DFT results

According to r2SCAN, hcp Zn (treated as non-magnetic) has a heat of formation of 0.00 eV/atom.